We ran RPBE on Sn at the Σ9 (114)[1-10] symmetric tilt boundary in face-centred cubic Rh (solute coverage of 0.82 nm⁻²) (remark: the same calculation in r2SCAN missed its lab check) and found that its segregation energy at the most stable site, relative to the most stable site in bulk Rh (negative = bound) is -0.60 eV.

We ran RPBE on diffusion of Ti in the plane of the coincidence interface of Rh(111) with Si-terminated 3C-SiC(111) (4:3 coincidence cell, rotation angle 30°, SiC strained by 0.7% and 0.7%) (remark: the same calculation in r2SCAN missed its lab check; an idealized interface) and found that its E_segr vs the solute in its ground-state site in bulk Rh (<0 = bound) is -0.11 eV.

When H diffusion along the coincidence interface of Rh(111) with N-terminated wurtzite AlN(000-1) (matched at 4:3 surface cells, rotated by 30°, AlN strained by -0.1% and -0.1%) is calculated with RPBE (remark: the same calculation in r2SCAN missed its lab check; an idealized interface), the E_segr vs the solute in its ground-state site in bulk Rh (<0 = bound) is -0.13 eV.

We ran r2SCAN on Al diffusion along the coincident-site Rh(111)/Si3N4(0001) heterointerface (β-Si3N4) (25:3 coincidence cell, rotation angle 30°, Si3N4 strained by 2% and 2%) (remark: this method missed its lab check; an idealized interface) and found that its E_segr vs the solute in its ground-state site in bulk Rh (<0 = bound) is -0.36 eV.